Simulation summary

We ran DFT-r2SCAN on Zn on the Ni site at the Σ3 (112)[1-10] symmetric tilt grain boundary of CsCl-type NiAl (solute coverage of 1.24 nm⁻²) (remark: not checked against measurements) and found that its minimum E_seg with respect to an equivalent bulk NiAl site (negative if bound) is -0.34 eV.